When monoclinic CrIBr₂ in C2, no. 5 (ferromagnetic (001) planes stacked antiferromagnetically) is calculated with r²SCAN, the highest spin magnetic moment among all atomic sites is 3.010 μB.
When cubic indium manganese nickel selenide (InMn₄NiSe₈) in F-43m, no. 216 is calculated with HSE12 (remark: doubtful), the highest spin magnetic moment among all atomic sites is 4.242 μB.
We ran HSEsol on PbCr2O5 in P21/m (remark: not the ground state) and found that its highest spin magnetic moment among all atomic sites is 1.656 μB.
We ran HSE on Mn2STe in Pmc21 (on the lattice of Mg2STe) and found that its highest spin magnetic moment among all atomic sites is 4.560 μB.
When rhombohedral GeTiSe₃ in R-3, no. 148 is calculated with sX-LDA (remark: doubtful: a missing or small moment may come from starting with too little spin, or none), the highest spin magnetic moment among all atomic sites is 0.016 μB.
We ran HSE on tetragonal manganese cobalt indium nitride (Mn₂CoInN) in P4/mmm, no. 123 (+2% (001) biaxial strain, out-of-plane dimension fixed) and found that its highest spin magnetic moment among all atomic sites is 3.478 μB.
When BaPbMnZn2As2O2 in I4mm is calculated with HSE (remark: doubtful: the k-mesh, or the interpolation on it, may be too coarse), the highest spin magnetic moment among all atomic sites is 4.500 μB.
We ran HSE on monoclinic sodium manganese fluoride (Na₂MnF₆) in C2/m, no. 12 (cell parameters taken from Ag₂MnF₆) and found that its highest spin magnetic moment among all atomic sites is 2.691 μB.
When RbCuMnTe2 in I-4m2 is calculated with TPSS, the highest spin magnetic moment among all atomic sites is 4.154 μB.
When cubic Mn-Co-Al compound Mn₂CoAl in F-43m, no. 216 (-0.75% biaxial strain parallel to (110)) is calculated with GGA-PBEsol (remark: doubtful), the highest spin magnetic moment among all atomic sites is 2.373 μB, the strain energy is 1.762 meV atom⁻¹ and the avg. in-plane stress (+ = tension) is -3.260 GPa.
We ran GGA-PBEsol on tetragonal cesium chromium selenide (Cs₄CrSe₄) in I-42m, no. 121 and found that its highest spin magnetic moment among all atomic sites is 1.987 μB, its magnetocrystalline anisotropy energy (positive for an easy axis) is 0.003 meV atom⁻¹, its magnetocrystalline anisotropy energy density (positive for an easy axis) is 0.013 MJ/m³ and its orbital moment of the most magnetic element is -0.031 μB.
When BaCr2O5 in Pmmn (+1.5% uniaxial strain along [001]) is calculated with AK13, the highest spin magnetic moment among all atomic sites is 2.001 μB.
When rhombohedral iron indium tin oxide (FeIn₂SnO₆) in R3, no. 146 is calculated with r2SCAN+rVV10, the highest spin magnetic moment among all atomic sites is 3.657 μB.
When La6IrO12 in R-3 is calculated with B1WC, the highest spin magnetic moment among all atomic sites is 0.564 μB.
When monoclinic Fe₂P₂O₇ in C2/m, no. 12 (under uniaxial strain of +1% in the [010] direction) is calculated with r²SCAN, the highest spin magnetic moment among all atomic sites is 3.694 μB.
When CdCoAl4O8 in F-43m is calculated with B1WC, the highest spin magnetic moment among all atomic sites is 2.655 μB.
We ran rMS-RPBEl on rhombohedral zinc manganese titanium oxide (ZnMn₂TiO₆) in R3, no. 146 (-1.5% biaxial strain parallel to (0001)) and found that its highest spin magnetic moment among all atomic sites is 4.371 μB.
We ran GGA-PBEsol on orthorhombic Sc-Mn-Co compound Sc₂MnCo₃ in Cmmm, no. 65 (cell parameters taken from Sc₂MnRh₃) and found that its highest spin magnetic moment among all atomic sites is 3.125 μB.
We ran PBEsol+SOC on orthorhombic lanthanum chromium carbide (LaCrC₂) in Amm2, no. 38 (magnetic configuration: parallel) and found that its highest spin magnetic moment among all atomic sites is 1.374 μB and its magnitude of the largest atomic orbital magnetic moment is 0.007 μB.
When monoclinic cesium titanium selenide (CsTiSe₂) in C2/c, no. 15 (-3% biaxial strain parallel to (100)) is calculated with LAK, the highest spin magnetic moment among all atomic sites is 0.884 μB.
When monoclinic Mn₂P₂O₇ in P2₁/c, no. 14 is calculated with r2SCAN0, the highest spin magnetic moment among all atomic sites is 4.646 μB.
When tetragonal Mn-Pd-Bi compound MnPd₅Bi in P4/mmm, no. 123 (magnetic ordering: 120° spiral) is calculated with GGA-PBEsol, the highest spin magnetic moment among all atomic sites is 3.888 μB.
We ran r²SCAN on rhombohedral cobalt nickel vanadium sulfide (Co₄NiVS₈) in R3m, no. 160 (+3% biaxial strain parallel to (0001)) and found that its highest spin magnetic moment among all atomic sites is 2.215 μB, its strain energy is 19.58 meV atom⁻¹ and its avg. in-plane stress (+ = tension) is 6.770 GPa.
We ran TASK on BiVH6 in R-3 and found that its highest spin magnetic moment among all atomic sites is 1.965 μB.
We ran r²SCAN on monoclinic Ti₂Si₂O₇ in C2/m, no. 12 (under uniaxial strain of +1.5% in the [010] direction) (remark: doubtful: it relaxed to a cell whose proportions differ from the given one's by over 8%) and found that its highest spin magnetic moment among all atomic sites is 0.903 μB, its strain energy is 0.878 meV atom⁻¹ and its uniaxial stress (tension positive) is 1.801 GPa.
We ran TASK on tetragonal MnLi₂SiTe₄ in I-42m, no. 121 and found that its highest spin magnetic moment among all atomic sites is 4.497 μB.
We ran LDA on Mg2MnCdSeTe3 in Pm (on the lattice of Mg2CdHgSeTe3) and found that its highest spin magnetic moment among all atomic sites is 4.618 μB.
When CoSnO3 in R-3 (-3% uniaxial strain along [0001]) is calculated with HSE, the highest spin magnetic moment among all atomic sites is 2.731 μB, the strain energy is 6.334 meV atom⁻¹ and the uniaxial stress (tension positive) is -5.631 GPa.
We ran OFR2 on orthorhombic barium copper oxide (BaCu₃O₄) in Cmmm, no. 65 (under uniaxial strain of -2.25% in the [100] direction) (remark: doubtful) and found that its highest spin magnetic moment among all atomic sites is 0.000 μB.
We ran r²SCAN on tetragonal W-Mo-Cu-Co compound W₃MoCu₂Co₁₀ in P4/mmm, no. 123 (pressurized to 2.5 GPa) (remark: doubtful: a reported test of magnetic order or of stability may not show what is said of it) and found that its highest spin magnetic moment among all atomic sites is 1.656 μB.
When monoclinic iron iodide (FeI₃) in C2/m, no. 12 is calculated with r2SCAN+rVV10, the highest spin magnetic moment among all atomic sites is 3.854 μB.
We ran r²SCAN on BaReF6 in R-3m and found that its highest spin magnetic moment among all atomic sites is 1.768 μB.